Computed values

At the PBEsol level, a Ti4AgCu(110) slab (space group P4/mmm) (4.1 Å thick) shows a ⟨dNN⟩ of 2.566 Å, a film thickness t from the outermost nuclear positions of 1.947 Å and a closest atom–atom distance of 2.469 Å.